The (111) face of antifluorite potassium telluride (K termination above Te, from the bulk band edges) was studied in HSE06, where its ionization potential (IP) equals 4.04 eV.
Within r²SCAN, the (001) face of triclinic CaAsO3 (P-1) (O (out of AsO2) termination above AsO (out of AsO2) and As, from the bulk band edges) is found to have an ionization potential (IP) of 7.89 eV.
The (001) face of orthorhombic SnMnAgS4 (Imma) (Ag termination above 2 S, from the bulk band edges) was studied in HSE06, where its ionization potential (IP) equals 6.00 eV.
Within HSE06, the (100) face of orthorhombic ZnMgLa2S5 (Cmc21) (ZnMgLa2S5 termination above ZnMgLa2S5, from the bulk band edges) is found to have an ionization potential (IP) of 5.43 eV.
Within r²SCAN, the (010) face of βII-lithium zinc silicate (Li2O2 termination above ZnSiO, from the bulk band edges) is found to have an ionization potential (IP) of 6.36 eV.
Within HSE06, the (11-20) surface of Te2Se (P63mc) (ending in Te2Se over Te2Se, from the bulk band edges) is found to have an ionization potential (IP) of 5.43 eV.
Within HSE06, the (001) face of monoclinic MnBa3Sb2O9 (C2/c) (half a plane of Mn termination above O, from the bulk band edges) is found to have an ionization potential (IP) of 4.29 eV.
Within HSE06, the (010) surface of Ca2BiO2(AsO4) (Cmc21) (ending in 2 O over OAs, from the bulk band edges) is found to have an ionization potential (IP) of 7.55 eV.
The (210) surface of alpha-MnSe (Fm-3m) (ending in MnSe over MnSe, from the bulk band edges) was studied in HSE06, where its ionization potential (IP) equals 5.09 eV.
The (01-1) surface of C10H18Cu2N4O10 (P-1) (ending in H over H, half a plane of H and N, from the bulk band edges) was studied in r2SCAN+rVV10, where its ionization potential (IP) equals 5.04 eV.
Within HSE06, the (101) face of MgSr2Ge2O7 melilite (O (out of GeO) termination above Sr, O, O, Ge (out of GeO) and O, from the bulk band edges) is found to have an ionization potential (IP) of 7.34 eV.
The (110) face of monoclinic CH3CoNa3O7P2 (P21/m) (H termination above NaO (out of NaHO2) and O, from the bulk band edges) was studied in r2SCAN+rVV10, where its ionization potential (IP) equals 3.63 eV.